DFT results

Task: estimate the LAK on r2SCAN geometries result for a Ga atom (bonded to 5 O; to 4 O without the defect; 2.60 Å from the defect) at interstitial H (charge -1; as a hydroxyl; nearest metals Ga at 2.6 Å, Ga at 2.6 Å, Ga at 2.7 Å, Ga at 2.8 Å and Ga at 2.8 Å) in amorphous ternary oxide containing indium and gallium in a mole ratio of 1 to 5 (remark: such values missed their lab check; a learned potential made the glass; metals trap two of the electrons, and in HSE06 such forms are almost never as stable as charge +1; includes a lasting rearrangement of the glass).
Answer: quadrupole interaction constant C_Q of the ⁷¹Ga nucleus -12.4 MHz

Q: What does r2SCAN give for an O atom (bonded to 3 In and 1 Zn; 3.42 Å from the defect) at an O vacancy holding one H (charge -1; as H on metal; the missing O was bonded to 3 In and 1 Zn; nearest metals Ga at 1.7 Å, In at 1.7 Å, In at 2.5 Å, In at 2.9 Å and Zn at 3.2 Å) in amorphous 4:1:1 indium-gallium-zinc oxide (remark: not checked against measurements; a learned potential made the glass; metals trap two of the electrons, and in HSE06 such forms are almost never as stable as charge +1; without the cell's charged background, about 0.2 eV higher per unit of positive charge; with the core hole its sign may differ)?
A: The initial-state ΔBE(O 1s) vs. the O mean in the defect-free film is -0.50 eV and the initial-state ΔBE(O 1s) vs. the same atom without the defect is -0.10 eV.

Task: estimate the r2SCAN+rVV10 result for the reaction Si-O + H2S → Si-SH + H-O of one molecule with one Si-O bond in SiO2 with an amorphous structure (final state, one representative site with initial d(Si–O) = 1.61 Å and ∠Si–O–Si = 158°, attacked Si neighbors 4 O, leaving O neighbors 2 Si) (remark: a learned potential made the glass).
Answer: QTAIM charge of the attacked Si center 3.13 e, leaving O Bader charge -1.46 e, Bader charge on the S atom of the molecule -0.65 e and atoms-in-molecules (AIM) net charge of the transferred hydrogen 0.64 e

Q: What does PBEsol give for atomic site-swapping disorder in Cr3Si (trichromium silicide) [No. 223] (long-range atomic order 0.75, ordered limit 1, random limit 0)?
A: The Fermi-level DOS per atom is 0.79 states/(eV atom) and the energy per atom relative to the perfect crystal is 0.126 eV atom⁻¹.

Q: What does LC-ωPBE-D3(BJ)/SMD//B3LYP-D4 give for the F⁻-assisted aqueous reaction Si(NHSiH3)2F-NHSiH3 + H2O (Si–N cleavage, silicon nitride cluster model) (3 extra explicit H2O, [etchant] = 1 M, associative pathway) (remark: this method missed its lab check; in ωB97M-V/SMD it lies below a neighboring minimum, so is no barrier from that side)?
A: The ΔG(separated reactants → Si-N cleavage TS3) at 25 °C is 24.6 kJ mol⁻¹.

Task: estimate the optB88-vdW//rev-vdW-DF2 result for NCCN adsorbed on Ru(0001) (remark: the same calculation in rev-vdW-DF2 missed its lab check).
Answer: formation energy relative to NH3(g), CH4(g) and H2(g) 4.47 eV

Q: What does LDA give for La-substituted wurtzite Al0.75Sc0.25N (16.7% cation-site substitution) ((0001) film, εxx = εyy = 0%, single SQS cell (Al28Sc12La8N48)) (remark: not checked against measurements)?
A: The cell parameter a is 3.340 angstrom and the lattice constant c is 5.134 angstrom.

Q: What does ωB97M-V//r2SCAN+rVV10 give for the reaction [CH3O3S]* + Ru(tmm)(CO)3 → [CH3O3S]Ru(tmm)(CO)2* + CO (Ru(tmm)(CO)3 = tricarbonyl(trimethylenemethane)ruthenium) at a full inhibitor layer of methanesulfonic acid (bound by MeSO3H + NH2* → CH3SO3* + NH3; 3.4 per nm²) on a-Si3N4 with 4.3 NH2/nm² and 4.3 NH/nm² (1.16 nm² supercell) (remark: not checked against measurements; its edge-sharing tetrahedra may be unusually reactive; one patch of a glass that a learned potential made; the slab has a lower form)?
A: The ΔE, separated reactants → adsorbed products is 0.68 eV and the reaction energy from the separated reactants to the separated products is 0.83 eV.